| formula | symmetry | system | theory | remark | result |
|---|---|---|---|---|---|
| Al | Fm$\bar{3}$m | substitutional Li impurity | r2SCAN meta-GGA | - | relaxation volume V$_{rel}$ calculated with a supercell of 216 lattice sites 0.1 Å³; nearest defect atom–Al distance 2.82 angstrom |
| Si | - | substitutional Ir impurity, charge +1, no free-carrier scattering, 1e20 defects/cm³ | PBEsol (partly with r2SCAN force constants) + T-matrix and Boltzmann transport | the same calculation in r2SCAN missed its lab check on dopants that give free carriers; from a small supercell, whose images affect the defect strongly | mode-averaged phonon-defect scattering rate at ν = 1 THz 1.8 ns⁻¹; mode-averaged phonon-defect scattering rate at ν = 1.5 THz 22 ns⁻¹; mode-averaged phonon-defect scattering rate at ν = 2 THz 540 ns⁻¹; mode-averaged phonon-defect scattering rate at ν = 3 THz 66 ns⁻¹; mode-averaged phonon-defect scattering rate at ν = 4 THz 74 ns⁻¹; mode-averaged phonon-defect scattering rate at ν = 6 THz 85 ns⁻¹ |
| La-doped, O-deficient tetragonal HfO$_{2}$ (P42/nmc) with La on 12.5% of cation sites and compensating vacancies on 3.12% of O sites | - | stress-free, one quasi-random Hf28La4O62 cell | r2SCAN+rVV10 | the tetragonal cell is distorted, and is tetragonal only on average; nearer to cubic than to tetragonal | Born effective charge Z* of La (average) 4.22 e; Born effective charge Z* of Hf (average) 5.21 e; Born effective charge Z* of O (average) -2.63 e |
| the reaction Al(N(CH3)2)2Cl* → Al(N(CH3)2)Cl* + N(CH3)2* on Al/Ir-terminated IrAl(110) | - | - | optB88-vdW//rev-vdW-DF2 | this method puts whole depositions too far uphill | ΔE of reaction with adsorbates at infinite separation 0.23 eV |
| InGaZnO4 | P2/m | Li on Zn's site, Ga and Zn ordered in rows, charge +1, spin 1, about C1 symmetry, nucleus: Zn with 4 O at 1.94 to 1.98 Å, 2.54 Å from the atom with the most spin | r2SCAN on HSE06 geometries | - | zinc-67 nuclear quadrupole coupling constant (NQCC) -6.62 MHz; net spin within the atom's Voronoi cell 0.022 electrons |
| the gas-phase ion-pair formation e⁻ + TaMe → Ta⁺ + CH3⁻ + e⁻ | - | - | ωB97M-V//ωB97X-D3(BJ) | not checked against measurements; an atom's spin-orbit lowering may be too small | 0 K thermochemical limit for the reaction 10.13 eV |
| 4H-CSi | P6$_{3}$mc | antisite Si on the C sublattice, on the quasi-cubic site of C, net spin 1 μB at charge +1 and 0 μB at charge 0 | DD-r2SCAN | such values missed their lab check | energy released on relaxing charge state +1 from the equilibrium geometry of charge state 0 to its own 0.31 eV; Huang–Rhys factor in charge state +1, starting from the geometry of charge state 0 4.3; effective phonon energy ħΩ in charge state +1, along the +1/0 configuration coordinate 63 meV; energy released on relaxing charge state 0 from the equilibrium geometry of charge state +1 to its own 0.38 eV; Huang–Rhys factor in charge state 0, starting from the geometry of charge state +1 4.7; effective phonon energy ħΩ in charge state 0, along the +1/0 configuration coordinate 72 meV |
| a-InGaZnO (In:Ga:Zn = 4:1:1) | - | Zn atom (bonded to 4 O; 3.46 Å from the defect) at an O vacancy (charge 0; the missing O was bonded to 1 In, 1 Ga and 2 Zn; nearest metals Ga at 1.6 Å, In at 1.7 Å, Zn at 2.4 Å, Zn at 2.5 Å and Zn at 3.5 Å) | LAK on r2SCAN geometries | such values missed their lab check; a learned potential made the glass | ⁶⁷Zn C_Q -29.0 MHz |
| amorphous form of Ga$_{2}$O$_{3}$ | - | O atom (bonded to 3 Ga; 3.57 Å from the defect) at interstitial H (charge -1; as a hydroxyl; nearest metals Ga at 2.0 Å, Ga at 2.5 Å, Ga at 2.5 Å, Ga at 3.1 Å and Ga at 3.7 Å) | r2SCAN meta-GGA | such values missed their lab check; a learned potential made the glass; metals trap two of the electrons, and in HSE06 such forms are almost never as stable as charge +1 | electric quadrupole coupling constant C_Q of the O-17 nucleus 4.46 MHz; EFG tensor asymmetry 0.77 |
| oxygen at the asymmetric (10 $\bar{9}$ $\bar{1}$ 7)/(5 $\bar{1}$1 6 7) grain boundary with 22° misorientation in hexagonal close-packed ruthenium | - | lowest arrangement found, 1.69 solute atoms per nm² | PBEsol + Landauer transport | the same calculation in r2SCAN missed its lab check on pure metals' clean boundaries; the solute changed the boundary's structure | impurity-induced excess boundary resistance (resistance × area) 0.057 fΩ m²; areal resistance 0.725 fΩ m²; R̄ (incident from (10 $\bar{9}$ $\bar{1}$ 7) grain) 52.8 %; R̄ (incident from (5 $\bar{1}$1 6 7) grain) 54.0 %; ballistic Landauer conductance per unit area 0.7366 ×10¹⁵ S/m² |
| In$_{2}$O$_{3}$(111) (bixbyite, clean surface) | - | Hf atom (in Cl3Hf; bonded to 3 Cl, and to 2 O of the surface) of the adsorbed product of the step HfCl4 → HfCl3* + Cl*, coverage 0.56 per nm² | r2SCAN on r2SCAN+rVV10 geometries | the product may have lower forms | Bader atomic charge q(Hf) in the electronic ground state 2.44 e; Hf Bader charge (core-hole state, incl. hole charge) 2.47 e; Bader electrons gained by the adsorbate upon core-hole creation (overestimates the charge transfer) 0.45 |
| monoclinic HfO$_{2}$ | - | O vacancy paired with Zr on the Hf site, on the O site with 3 Hf neighbours at a mean 2.08 Å, net spin 1 μB at charge +1 and 0 μB at charge 0, in a metastable form at charge 0 | HSE06 hybrid DFT | such barriers missed their lab check, and real ones can be far lower | classical e⁻ capture barrier (CCD curve crossing, q$_{initial}$ = +1) 0.13 eV; Marcus barrier for electron capture in charge state +1 0.09 eV |
| Ag on the Si site at the (110) twin boundary in MnP-type NiSi | - | 1.47 solute atoms per nm² | PBEsol + Landauer transport | the same calculation in r2SCAN missed its lab check on pure metals' clean boundaries; may not be converged | impurity-induced excess boundary resistance (resistance × area) 0.15 fΩ m²; areal resistance 1.30 fΩ m²; average reflection probability R 44.5 %; ballistic Landauer conductance per unit area 0.3426 ×10¹⁵ S/m² |
| the gas-phase reaction SiH3OCH(CH2N(CH3)2)(CH3) → SiH3OC(CH2)(CH3) + HN(CH3)2 | - | - | rev-vdW-DF2//PBE0-D3(BJ) | not checked against measurements | ΔH$_{rxn}$ at 298 K 64.8 kJ/mol |
| native oxide of molybdenum, modeled as amorphous MoO$_{3}$ with 4.1 OH per nm² | - | reaction OH* + aniline → NHPh* + H2O, 1.46 nm² cell | rev-vdW-DF2//r2SCAN+rVV10 | r2SCAN+rVV10 missed its lab check on barriers; an electron probably moves on adsorption; one patch of a glass that a learned potential made; the adsorbed molecule is an ion | E$_{a}$ from the adsorbed state 1.24 eV |
| the reaction cyclo[CCCHCHCHCH]* → CHCHCHCCCH* on Si-terminated hexagonal MoSi2(10-11) | - | - | r2SCAN+rVV10//rev-vdW-DF2 | not checked against measurements | ΔE of reaction with adsorbates at infinite separation 0.76 eV |